Computed values

| Formula | Case | Functional | Remark | Result |
|---|---|---|---|---|
| a Si vacancy with added H near the interface of SiO2 on Si(001) (model 3) | 3.4 Å into the Si from interface 1 | HSE06 | one site in one model; one charge is only metastable; includes a wider rearrangement of the stack; this method missed its lab check | transition level above valence band of Si (-1/-2) 1.52 eV |
| an N vacancy near the interface of Si3N4 on Si(111) | 5.1 Å into the amorphous Si3N4 from interface 2, at a site bonded to 3 Si | r²SCAN | one site in one model; a metastable level in HSE06; not converged with the cell's size; the same calculation in HSE06 missed its lab check | transition level above valence band of Si (0/-1) 0.23 eV |
| O vacancy near the interface of Hf₀.₅Zr₀.₅O₂/SiO₂ on the Si(001) substrate | 3.7 Å into the amorphous Hf0.5Zr0.5O2 from interface 3, the second interface of SiO2 with Hf0.5Zr0.5O2, at a site bonded to 2 Hf + 1 Zr | r²SCAN | one site in one model; a metastable level in HSE06; not converged with the cell's size; a lower structure may be missing; the same calculation in HSE06 missed its lab check | transition level above valence band of Si (+2/+1) 0.34 eV |
| an O vacancy with added F near the interface of Si4O5N2 on Si(001) | 0.3 Å into the amorphous Si4O5N2 from interface 1 | r²SCAN | one site in one model; its depth differs with its charge; the same calculation in HSE06 missed its lab check | transition level above valence band of Si (+1/0) 0.11 eV |
| a Si dangling bond (backed by three Si) with B in place of the Si near the interface of HfO2 on Si(001) | 0.6 Å into the Si from interface 1, the upper (001) face of Si against HfO2 | TASK | one site in one model; the same calculation in HSE06 missed its lab check | transition level above valence band of Si (0/-1) 0.73 eV |
| trivalent silicon defect bonded to three Si atoms near the interface of La-doped HfO₂/SiO₂ on Si(001) | 0.7 Å below the upper SiO₂/Si(001) interface (interface 1), in the Si | HSE06 | one site in one model; this method failed its lab check | transition level above valence band of Si (+1/0) 0.02 eV; transition level below conduction band of Si (+1/0) 1.11 eV; transition level above valence band of amorphous SiO2 (+1/0) 3.95 eV; transition level below conduction band of amorphous SiO2 (+1/0) 3.53 eV; transition level above valence band of amorphous HfO2 (+1/0) 2.36 eV; transition level below conduction band of amorphous HfO2 (+1/0) 3.19 eV |
| H_i near the interfaces of the ZrO₂/SiO₂/Si(001) stack | d = 6.5 Å into Si from interface 1, upper SiO₂/Si(001) face, 2-fold Si coordination for q = +1, 1-fold for q = -1 | TASK | one site in one model; a metastable level in HSE06; the same calculation in HSE06 missed its lab check | transition level above valence band of Si (0/-1) 0.62 eV |
| H_i in the interfacial region of Si₂N₂O on Si(001) | site in a-Si₂N₂O at 4.5 Å from interface no. 2, bound to 1 N in the +1 state and to 2 Si in the -1 state | r²SCAN | one site in one model; one charge is only metastable; the same calculation in HSE06 missed its lab check | transition level above valence band of Si (0/-1) -0.35 eV |